First-principles data

Task: estimate the r2SCAN+rVV10 result for tin disulfide (space group No. 166).
Answer: Sn phonon band center 140 cm-1 and S phonon band center 247 cm-1